First-principles data

With DFT (LDA), we obtain for W3MoSe4Te3S (space group Pm) (+2.25% shear strain between [100] and [010]) a hole mass (harmonic mean over directions) of 1.150 m_e.

Calculations on α-Mg3Sb2 with GW (G₀W₀@PBE) (remark: doubtful: the k-points may have missed a band edge, or a crossing of bands) yield a theoretical band gap of 0.54 eV. In experiments on it, the band gap is 0.82 eV (hexagonal).

With DFT-PBE, we obtain for Be12V (space group I4/mmm) a net magnetic moment of 0.04 μB per atom.

With DFT-PBEsol, we obtain for TiTaAl4 (space group Amm2) (-2% [010] uniaxial strain) a volume of 15.5 Å³ per atom.

Calculations on Zn4SnSiO8 (space group I-4) with PET-OMat-S (machine-learned potential) (remark: without LO-TO splitting) yield a highest zone-center phonon frequency of 823 cm⁻¹.

With HSE06@PBE, we obtain for matlockite-type PbFBr a theoretical smallest direct gap of 3.415 eV.

Calculations on WMoSeTe2S (space group P3m1) (+0.5% biaxial strain in the (0001) plane) with rev-vdW-DF2 yield a strain normal to the (0001) plane of -0.233 %.

Calculations on SnSi3C2Ge2 (space group P3m1) with revPBE+D3(BJ) yield a lowest optical phonon at the zone centre (negative if imaginary) of 56.31 cm⁻¹.

With DFT-PBEsol, we obtain for a free-standing 2D crystal of BiNbS2Se2 (biaxially strained in plane by +3%) a mean distance to the nearest neighbour of 2.526 Å, a height between the outermost atoms of 3.053 Å, a shortest distance from Se to its first shell of neighbours of 2.710 Å and a longest distance from Se to its first shell of neighbours of 2.867 Å.

With DFT-PBE, we obtain for HfSi3C2Ge2 (space group P3m1) (at p = 6 GPa) a theoretical band gap of 0.00 eV.

Calculations on TaNbAsP (space group Imm2) (-1.5% biaxial strain in the (001) plane) with DFT-r2SCAN yield a longest distance from Nb to its first shell of neighbours of 2.612 Å and a strain normal to the (001) plane of 1.485 %.

With MACE-MPA-0 (machine-learned potential), we obtain for MgCdHg8Se10 (space group P3m1) a volume of 30.6 Å³ per atom.